Simulation summary

| Compound | Symmetry | Case | Method | Remark | Frequency up to which the spectral thermal conductivity integrates to 50% of κ_lat [THz] | Phonon mean-free-path threshold below which 50% of heat conduction occurs [nm] |
|---|---|---|---|---|---|---|
| 3C-SiC | F-43m | Zr on C's site, neutral, Zr relaxed off the site, like an interstitial beside a vacancy, 1e20 defects/cm³, 300 K, relaxation-time approximation | r2SCAN + T-matrix and Boltzmann transport | this method missed its lab check; may not be converged in the phonon mesh | 1.7 | 2200 |